one Ga atom on free-standing monolayer 1H-MoS2 with Re in place of one Mo, at the transition state for passing through / r2SCAN+rVV10 / vertical distance from the sheet midplane: 0.79 angstrom / Q$_{B}$(Ga): 0.86 e / Hirshfeld-partitioned spin magnetization on Ga: 0.00 Bohr magnetons / total magnetisation: 0.0 Bohr magnetons / minimum Ga–S distance: 2.12 angstrom / minimum Ga–Re distance: 2.32 angstrom
one Se atom on free-standing graphene with a trivacancy, at the top of the permeation barrier / r2SCAN+rVV10 (remark: bonds of the sheet break open) / distance d from the membrane midplane: 0.00 angstrom / Bader effective charge of Se: 0.59 e / magnetic moment of Se inside the projector-augmented-wave sphere: 0.13 Bohr magnetons / nearest-neighbor distance from guest Se to sheet C: 1.86 angstrom / max. atomic displacement (sheet): 0.53 angstrom / E$_{def}$(sheet): 1.82 eV